Computed values

Calculations on neutral Cu in an interstitial position (Cu_i) in BaSrGa4O8 (P-31m, no. 162) (42-atom cell, from the pure elements) with r2SCAN yield a defect formation energy of 3.78 eV. With r2SCAN, we obtain for a neutral Ge vacancy (site 1 of 2) in Al2Ge2O7 (P21/m) (44-atom cell) a mean outward shift of the defect site's first shell of neighbours of -0.006 Å and a largest shift of a host atom of 0.676 Å. With rev-vdW-DF2, we obtain for a (110)-oriented BaAgAsTe3 surface (P21/m, no. 11) (11.6 Å film) a calculated band gap of 0.88 eV. With PBEsol, we obtain for a (010)-oriented Hf2TiN surface (Immm, no. 71) (6.1 Å film) a surface energy of 2.06 J/m2.